First-principles data

Within scalar-relativistic r²SCAN, an isolated Ne⁰–Cs⁰ atom pair (zero of energy at infinitely separated atoms, lowest electronic state obtained) (remark: not checked against measurements) is found to have a V(r = 1.2 Å) of 42.29 eV, a V(r = 1.3 Å) of 29.65 eV, a V(r = 1.4 Å) of 21.23 eV, a V(r = 1.5 Å) of 15.34 eV, a V(r = 1.6 Å) of 11.08 eV and a V(r = 1.8 Å) of 5.662 eV.

Within r²SCAN ΔSCF on r²SCAN+rVV10 geometries, an O atom (bonded to O, and to O of the surface) of intact adsorbed O3 on a-InGaZnO4 (6.9 OH/nm²) (adsorbed at a surface density of 0.86 × 10¹⁴ per cm²) (remark: not checked against measurements; one small patch, and a learned potential made the glass; the surface is metastable, as it has a lower form; a bond of the surface opens) is found to have an initial-state component of the O 1s binding-energy shift with respect to O bonded to one other O in the free O3 molecule of 0.05 eV.

N on O's site in wurtzite ZnO (space group P63mc) (charge -1, no free-carrier scattering, 1e20 defects/cm³, averaged over directions) was studied in HSE06 (partly with r²SCAN force constants) + T-matrix and Boltzmann transport (remark: the same calculation in r2SCAN missed its lab check on dopants that give free carriers; the defect's scattering is probably a little low), where its suppression of the phonon thermal conductivity at 300 K equals 5.7 % and its increase in thermal resistivity at 300 K equals 1.1 m K/kW.

Within r²SCAN-D4//ωB97X-D3(BJ), the electron-induced dipolar dissociation of gaseous AlHF2 into H⁻ and AlF2⁺ (remark: not checked against measurements) is found to have a 0 K thermochemical threshold energy of 11.58 eV.

Within PBEsol ΔSCF on r²SCAN+rVV10 geometries, an O atom (bonded to C; accepting 2 H bonds from O) of intact adsorbed CF3COOH on hydroxylated α-Al2O3(0001) surface with 15.3 bridging OH groups per nm² (adsorbed at a surface density of 0.73 × 10¹⁴ per cm²) (remark: its lab check passed, but had no case like this; partly dissociated, with a bond stretched by over 18%) is found to have an O 1s binding energy (referenced to the vacuum level of the adsorbate-free surface, calibrated to one measured line) of 536.73 eV and an O 1s chemical shift referenced to the substrate's own O 1s line of 2.39 eV.

atomic F adsorbed on the clean ZrN(100) surface (adsorbate surface density 0.73 × 10¹⁸ m⁻²) was studied in r²SCAN+rVV10 (remark: the program warned about an electronic state), where its energy cost of deforming the surface to its adsorbed geometry equals 0.47 eV, its adsorbate-surface interaction energy relative to the deformed fragments equals -6.65 eV, its change in nonlocal dispersion energy on adsorption equals -0.02 eV, its change in zero-point energy upon adsorption equals 0.05 eV and its largest harmonic wavenumber of the adsorbed species equals 545 cm⁻¹.

regular Ge–Ge bond near the Ge(001)/GeO2 interface (1.1 Å into the Ge from interface 1, total charge 0, reaction: Ge-Ge + H2 → Ge-H + H-Ge) was studied in DFT-HSE06 (remark: one path at one site in one model; the reactants have a lower arrangement; not checked against measurements), where its activation barrier in the forward direction equals 2.23 eV and its reaction energy, ΔE equals 0.60 eV.

Within RPBE + defect scattering theory, Si on the Os site in osmium monosilicide (OsSi) (space group Pm-3m) (remark: not checked against measurements; spin-orbit coupling would change it) is found to have a specific residual resistivity (dilute limit) of 9.60 μΩ cm per at.%.